Computed values

Formula, System, Functional, Remark, Result
gaseous NI2, name: nitrogen diiodide, ωB97M-V//ωB97X-D3(BJ), spin-contaminated, I 5p character of the orbital vacated on vertical ionization 52 %; N 2p character of the orbital vacated on vertical ionization 48 %; root-mean-square (RMS) radius of the orbital from which the electron is removed in vertical ionization 1.8 angstrom
"Si–O bond scission in aqueous SiF3-OSi(OH)2F, a molecular model of SiO2, by H2O with the aid of H3PO4", "3 added explicit waters, c(etchant) = 1 mol/L, along the associative path", ωB97M-V/SMD//B3LYP-D4, this method missed its lab check, "E_el(reactant complex) − E_el(separated reactants) -60.4 kJ mol⁻¹; ΔE_el (separated reactants → INT1 adduct) -62.5 kJ mol⁻¹; electronic energy of TS2 (H transfer) relative to the separated reactants -43.6 kJ mol⁻¹; electronic energy of the addition intermediate Int2 relative to the separated-reactant asymptote -62.9 kJ mol⁻¹; ΔE‡_elec (separated reactants → TS3, Si–O bond rupture with H transfer) -37.5 kJ mol⁻¹; ΔE_el(separated reactants → product complex) -42.8 kJ mol⁻¹"